DFT results

PET-OMat-S (machine-learned potential) run on ordered Hg₀.₇₅Zn₀.₂₅S₀.₂₅Te₀.₇₅ in Amm2 finished: enthalpy of formation = -0.2 eV atom⁻¹
PBEsol run on InY4Ga3 in P4/mmm finished: enthalpy of formation = -0.6 eV atom⁻¹
HSE06 run on ordered In₀.₇₅Al₀.₂₅P₀.₅As₀.₅ in Cmm2 finished: theoretical electronic band gap = 1.4 eV
PBEsol run on LaLuInF₇ in Amm2 finished: lowest zone-center optical phonon frequency (negative if imaginary) = -62.41 cm⁻¹, average high-frequency dielectric constant = 2.666, polarization-averaged long-wavelength refractive index = 1.633
BLYP run on Zr₂Ti₂CoIrSi₄ in C222 (remark: doubtful: it includes the strain energy of another functional's geometry) finished: enthalpy of formation = -0.5 eV atom⁻¹
TASK run on SrZrO₂Se in P4mm (remark: doubtful) finished: hole effective mass m_h* harmonically averaged over directions = 1.047 mₑ
LDA run on Cs₄IF₃ in Pm3̄m finished: enthalpy of formation = -2.5 eV atom⁻¹
r2SCAN run on PbSi₂CGe₂ in Cm finished: DOS near E_F (about ±0.4 eV) = 0.055 states/eV per atom
SevenNet-l3i5+D3(BJ) (machine-learned potential) run on AgGa₄AlS₈ in P4̄2m, on the lattice of AgGa4AlSe8 finished: lowest zone-center optical phonon frequency (negative if imaginary) = 45.55 cm⁻¹
rVV10 run on Zn2MnI6 in P-31m finished: theoretical electronic band gap = 0.9 eV
HSEsol run on Ga7P5Sb2 in R3m finished: theoretical electronic band gap = 0.5 eV
optPBE-vdW run on pyrochlore Cd₂Sb₂O₇ finished: volume = 13 Å³/atom
PET-OMat-S (machine-learned potential) run on SrMg2PtZn in I4mm finished: B_0 = 46 GPa
PBEsol run on Ra₂SrSeS₂ in C2/c finished: enthalpy of formation = -2.0 eV atom⁻¹
HSE06 run on SrAlGaB2O7 in R3, -1.5% biaxial strain in the (0001) plane finished: volume = 14 Å³/atom
LDA run on NiCu₃ in Cmmm finished: enthalpy of formation = 0.0 eV atom⁻¹
SevenNet-0 (machine-learned potential) run on LaZnAl in Imm2, -1% biaxial strain in the (001) plane finished: volume = 23 Å³/atom
PBEsol run on TaRuCo in P6₃/mmc, -3% uniaxial strain along [0001] finished: volume = 13 Å³/atom
r2SCAN run on MgZrRhIn in F4̄3m finished: enthalpy of formation = -0.5 eV atom⁻¹
HSE06 run on ordered LiIn₀.₅Ga₀.₅Se₂ in I4̄ finished: theoretical minimum direct band gap = 2.849 eV
LDA run on BaMgAu₂In₂ in P3̄m1 finished: DOS near E_F (about ±0.2 eV) = 0.473 states/eV per atom
LDA run on CdZn3Se3Te in R3m finished: B_0 = 62 GPa
G0W0+BSE run on In₂Si₂O₇ in C2/m, -0.8% uniaxial strain along [010] finished: RI at 589 nm (incl. excitons) = 1.842
HSE06 run on Au₃BiS₄ in I4̄2m finished: lowest zone-center optical phonon frequency (negative if imaginary) = 20.01 cm⁻¹